Simulation summary

formula	symmetry	method	average nearest-neighbor distance around Ni (CN = 12) [Å]
CuNi2Ag3Al2	Pmm2, no. 25	DFT (r2SCAN)	2.705